LAK on r2SCAN geometries gives an O atom (bonded to 3 Ga; 3.47 Å from the defect) at interstitial H (charge -1; as a hydroxyl; nearest metals Ga at 2.4 Å, Zn at 2.6 Å, In at 2.9 Å, Zn at 3.0 Å and Zn at 3.0 Å) in non-crystalline In–Ga–Zn oxide with [In]:[Ga]:[Zn] = 1:3:2 (remark: such values missed their lab check; a learned potential made the glass; metals trap two of the electrons, and in HSE06 such forms are almost never as stable as charge +1; includes a lasting rearrangement of the glass) a NQCC C_Q for ¹⁷O of 5.64 MHz.

rev-vdW-DF2//r2SCAN+rVV10 gives the reaction F(g) → F(surface) on RuAl (110) surface, bare before adsorption, with 16.0 × 10¹⁴ F atoms/cm² adsorbed (1.00 nm^2 surface supercell) (remark: r2SCAN+rVV10 missed its lab check; a rebuilt layer, which a real surface needn't reach; r2SCAN+rVV10's magnetism here may be an artefact) an average reaction energy from zero to this coverage of -5.21 eV.

r²SCAN gives N_O in low-density a-InGaZnO₄ (4.75 g/cm³) (charge +1, as N bonded to an O, with O bonded to Ga at 1.87 Å, In at 2.20 Å, and N bonded to Ga at 1.96 Å, Zn at 1.98 Å, In at 2.31 Å) (remark: a learned potential made the glass) a d_O-N of 1.506 Å, a highest harmonic vibrational frequency of the defect atoms (host fixed) of 823 cm⁻¹, a q_Bader of that O of -0.93 e and a q_Bader of that N of -0.87 e.

rev-vdW-DF2 gives the cleavage of Si(CH₃)(OC(CH₃)(CHC(CH₃)(O))) adsorbed on Ru(0001) into surface-bound SiOC(CH₃)(CHC(CH₃)(O)) and CH₃ fragments (remark: this method missed its lab check) a barrier height from the adsorbed reactant to the transition state of 1.42 eV.

one-shot HSE06 on r2SCAN+rVV10 orbitals and geometries gives a freestanding HfO₂ membrane with (100) faces and 6 cation layers, derived from the monoclinic P21/c polymorph (p(1×2) cell, clean slab) (remark: not checked against measurements) a surface formation energy (mean of both faces) of 1.83 J/m2 and a ΔE vs. bulk monoclinic (P21/c) of 516.7 meV per cation.

rev-vdW-DF2//r2SCAN+rVV10 gives the reaction Si2H6(g) → SiH3* + SiH3* (dissociative adsorption) at two neighbouring atoms of a step's edge (bare C and bare C) on otherwise H-terminated 4H-SiC(0001) with bilayer steps (periodic surface cell, 2.62 nm²) (remark: not checked against measurements) a reaction energy relative to the separated reactants of -3.52 eV.

ωB97M-V/SMD//B3LYP-D4 gives the aqueous GaF₂(H₂O)-OGa(OH)₂(H₂O) + OH⁻ reaction (Ga–O cleavage, Ga₂O₃ cluster model) (hydrolysis reaction, 3 additional explicit waters, etchant concentration 1 mol/L) (remark: this method missed its lab check; the metal has fewer neighbors than in many solids, so may react far more easily than its film; the metal may hold too few waters; ωB97M-V's barriers on metals are below measured ones; forms with a further bridge, which can be much lower, were left out) a gas-phase electronic contribution to ΔG‡ at 25 °C of 20.3 kJ/mol, an implicit-solvent correction to the activation free energy at 25 °C of 9.3 kJ/mol, a ZPE part of the Gibbs barrier (25 °C) of -1.4 kJ/mol, a thermal contribution to the activation enthalpy (excluding zero-point energy) at 25 °C of -2.9 kJ/mol and an entropy correction (-TΔS) to the Gibbs activation energy at 25 °C of 5.2 kJ/mol.

harmonic transition-state theory on r2SCAN+rVV10//rev-vdW-DF2 predicts that the formation of C2* and H* from CHC* on the Mo/N-terminated β-Mo₂N(001) slab (remark: the same calculation in rev-vdW-DF2 missed its lab check on barriers) has a log10 k_fwd (s⁻¹) at 200 °C of 3.1, a log10 k_fwd (s⁻¹) at 300 °C of 4.8, a log10 k_fwd (s⁻¹) at 400 °C of 6.0 and a log10 of the site-normalized backward rate constant in s⁻¹ at unit coverages, 300 °C of 4.4.

ωB97M-V//r2SCAN+rVV10 predicts that the reaction SnH* + F* + SiH4(g) → SnH2* + SiH3F(g) at a top Sn atom (originally bonded to 5 O and 1 F) on fluorinated (110) surface of rutile SnO₂ bearing 9.3 F atoms per nm² (1.29 nm^2 surface supercell) (remark: not checked against measurements; a state may be metastable; sensitive to the slab's thickness) has a reaction energy for uptake of the ligand of 1.47 eV.

r²SCAN gives Pca2₁ HfO₂ with 3.12% Ce on the cation sites (stress-free, one Hf₃₁CeO₆₄ SQS, homogeneous ferroelectric reversal along the tetragonal-mediated path) (remark: not checked against measurements) an energy barrier for polarization reversal of 77.6 meV per formula unit, a total energy change on polarization reversal with the dopant configuration frozen of -0.1 meV per formula unit and a P_s = ΔP/2 along the c axis of 50.9 μC cm⁻².

scalar-relativistic CCSD(T) predicts that a neutral Hf atom interacting with a neutral Pt atom in vacuum (lowest state found, E(AB) − E(A) − E(B)) (remark: not checked against measurements) has an interaction energy at a separation of 0.9 Å of 473.3 eV and an interaction energy at a separation of 1 Å of 282.0 eV.

one-shot HSE06 on r2SCAN+rVV10 orbitals and geometries predicts that a free-standing (011) film of 6 cation layers cut from monoclinic (P21/c) ZrO2 (bare) (remark: not checked against measurements) has a surface formation energy (mean of both faces) of 1.48 J/m2 and a ΔE vs. bulk monoclinic (P21/c) of 584.5 meV per cation.

ωB97X-D3(BJ) gives gaseous Hf(OB(OSiH3)2)Cl3 a dipole moment of 2.57 D.

RPBE//rev-vdW-DF2 predicts that adsorbed AlBr₂ on Mo(110) (remark: the same calculation in rev-vdW-DF2 missed its lab check; some starts fell apart, so it may be short-lived) has a formation energy E_f with respect to solid aluminum and gaseous HBr and H₂ of -3.09 eV.

r²SCAN predicts that gallium mononitride (space group P6₃mc) (wurtzite, (112̄0)[0001] shear, all other stress components relaxed) (remark: past the first instability in r2SCAN) has a τ_true at shear strain γ = 35% of 28.6 GPa, a τ_true at shear strain γ = 36.8% of 28.8 GPa, a τ_true at shear strain γ = 38.5% of 28.7 GPa and a τ_true at shear strain γ = 39.4% of 28.0 GPa.

transition-state theory on rev-vdW-DF2//r2SCAN+rVV10 predicts that the etch step (*O)2SiF2 + FNO(g) → (*O)SiF3 + *ONO (FNO breaking the Si-O back bond) on α-quartz SiO2(0001) with 9.7 F per nm² (1.44 nm² cell) (remark: r2SCAN+rVV10 missed its lab check on barriers; a lower path may exist) has a log10 of the rate of passage through the TS in s⁻¹ per free site from the gas-phase reactant at 1 Torr and 25 °C of -9.6, a log10 of the rate of passage through the TS in s⁻¹ per free site from the gas-phase reactant at 1 Torr and 250 °C of -5.3, a log10 of the rate of passage through the TS in s⁻¹ per free site from the gas-phase reactant at 1 Torr and 600 °C of -2.8, a base-10 logarithm of the first-order rate constant in s⁻¹ for reaction of the adsorbed reactant at 25 °C of -1.2 and a base-10 logarithm of the first-order rate constant in s⁻¹ for reaction of the adsorbed reactant at 250 °C of 3.7.

r2SCAN+rVV10 gives Mg-Si co-doped wurtzite Al₀.₇₅Sc₀.₂₅N with 2.08% Mg and 2.08% Si on the cation sites (zero external stress, random alloy modelled by one Al₃₄Sc₁₂SiMgN₄₈ SQS) an effective coordination of Al atoms of 4.0, a mean bond distance of Al to its bonded neighbours of 1.901 Å, an effective coordination of Sc atoms of 4.0, a mean bond distance of Sc to its bonded neighbours of 2.072 Å, an effective coordination of Mg atoms of 4.0 and a mean bond distance of Mg to its bonded neighbours of 2.054 Å.

r2SCAN-D4/SMD//B3LYP-D4 gives the aqueous cleavage of the Si-O bond of Si(CH2Cl)(OH)2-OSiH3 (a cluster model of a low-k film or a silane's monolayer) by HF with H3O⁺ (3 further explicit waters, etchant at 1 mol/L, its parts already together, associative path) (remark: this method missed its lab check) a G(reactant complex) − G(separated reactants) at 25 °C of 19.2 kJ/mol, a free energy of TS1 with respect to the isolated reactants at 25 °C (Si–F formation with 3 H transfers) of 64.7 kJ/mol, a Gibbs energy change from the separated reactants to the first intermediate (adduct) at 25 °C of 27.9 kJ/mol, a Gibbs free energy of the second intermediate (adduct) relative to the separated reactants at 25 °C of 46.3 kJ/mol, a free energy of the H-transfer transition state TS3 relative to the isolated reactants at 25 °C of 46.1 kJ/mol and a Gibbs free energy of the third intermediate (adduct) relative to the separated reactants at 25 °C of 44.7 kJ/mol.

optB88-vdW//rev-vdW-DF2 predicts that SiHCH₂CHCH₂(ads) → SiCH₂CHCH₂(ads) + H(ads) on CoSi₂(110) with mixed Co/Si termination (remark: not checked against measurements; the surface itself rearranges) has a reaction energy relative to isolated adsorbed species, without coadsorbate interactions of 0.43 eV.

LAK predicts that NiAs-type NiBi (space group P63/mmc) (r2SCAN structure) has an areal ballistic conductance for transport normal to the (0001) plane of 0.804 ×10¹⁵ S/m², an areal ballistic conductance for transport normal to the (101̄0) plane of 0.834 ×10¹⁵ S/m², an areal ballistic conductance for transport normal to the (112̄0) plane of 0.855 ×10¹⁵ S/m² and an areal ballistic conductance for transport normal to the (101̄1) plane of 0.811 ×10¹⁵ S/m².

ωB97M(2)//PBE0-D3(BJ) gives the gas-phase reaction Sn(NMe2)4 → SnH(NMe2)3 + MeN=CH2 (remark: not checked against measurements) a ΔH‡ (298 K), one step of 232.5 kJ/mol.

binary-encounter-Bethe (BEB) theory on Hartree-Fock orbitals with an ωB97M-V threshold predicts that gaseous AlMe(NH2) (name: amido(methyl)aluminium) (remark: not checked against measurements) has a σ_ion (total, electron impact, 50 eV) of 8.86 Å², a σ_ion (total, electron impact, 70 eV) of 9.06 Å², a σ_ion (total, electron impact, 100 eV) of 8.57 Å², a σ_ion (total, electron impact, 200 eV) of 6.54 Å², a σ_ion (total, electron impact, 500 eV) of 3.73 Å² and a σ_ion (total, electron impact, 1000 eV) of 2.24 Å².

ωB97M-V//ωB97X-D3(BJ) gives the reaction PH₂⁺(g) → PH⁺(g) + H(g) (remark: not checked against measurements) a dissociation energy D_0 of 3.59 eV.

r2SCAN+rVV10 predicts that Ga single atom on freestanding graphene with a one-hexagon pore whose 6 edge atoms are singly passivated by H (at its adsorption site) (remark: this method missed its lab check) has a perpendicular distance from the mid-plane of the sheet of 2.02 Å.